Computed values

HSE03 gives CoGa6La (P4/mmm, #123) a DOS near EF (about ±0.2 eV) of 0.317 states/eV per atom.

HSEsol gives GaPd2Zr (Fm-3m, #225) a DOS near EF (about ±0.2 eV) of 0.489 states/eV per atom and a mean carrier speed at the Fermi energy of 5.354 10⁵ m/s.

PBEsol gives Cu6Ir (R-3m, #166) (+1% [0001] uniaxial strain) a DOS near EF (about ±0.2 eV) of 0.409 states/eV per atom, a strain energy of 0.942 meV per atom and an axial stress under uniaxial loading (tensile positive) of 2.835 GPa.

HSE06 gives MoPd8 (I4/mmm, #139) (-0.75% equibiaxial strain in (001)) (remark: doubtful: the average over energy may be far from the value at the Fermi level itself, and can even change the other way) a DOS near EF (about ±0.2 eV) of 0.451 states/eV per atom.

optB88-vdW predicts that P2TaTi3 (I4mm, #107) (remark: doubtful: the average over energy may be far from the value at the Fermi level itself, and can even change the other way) has a DOS near EF (about ±0.2 eV) of 0.605 states/eV per atom.

HSE12s gives ordered SbGaS0.5Se2.5 (P-3m1, #164) (uniaxial strain ∥ [11-20]: +1%, transverse dimensions constant) a DOS near EF (about ±0.2 eV) of 0.106 states/eV per atom.

r²SCAN predicts that Cu2GaPt2 (R-3m, #166) has a DOS near EF (about ±0.2 eV) of 0.528 states/eV per atom, a GH of 53.70 GPa, an isotropic Young's modulus in the Voigt–Reuss–Hill (VRH) scheme of 146.8 GPa, a second-order elastic constant C11 of 278.3 GPa, a second-order elastic constant C12 of 159.3 GPa and a second-order elastic constant C13 of 123.0 GPa.

PBEsol gives GeOs2PY (I4mm, #107) a DOS near EF (about ±0.2 eV) of 0.382 states/eV per atom.

PBEsol gives Mg3In2Ge3 (Immm) (on the lattice of Mg3In2Sn3) a DOS near EF (about ±0.2 eV) of 0.454 states/eV per atom.

HSE06 predicts that Zr3AlN (Cmcm) (+1.6% biaxial strain in the (010) plane) has a DOS near EF (about ±0.2 eV) of 0.390 states/eV per atom, a strain energy of 8.349 meV per atom and an average in-plane stress (tensile positive) of 4.757 GPa.

r²SCAN gives MoNbPt6 (P4/mmm, #123) (-0.5% equibiaxial strain in (001)) a DOS near EF (about ±0.2 eV) of 0.685 states/eV per atom, a near-EF spin polarization of 71.40 % and a largest atomic spin magnetic moment of 1.897 μB.

r²SCAN predicts that FeAlSe3 (Cmc21) has a DOS near EF (about ±0.2 eV) of 0.124 states/eV per atom, a near-EF spin polarization of 27.13 % and a largest atomic spin magnetic moment of 0.837 μB.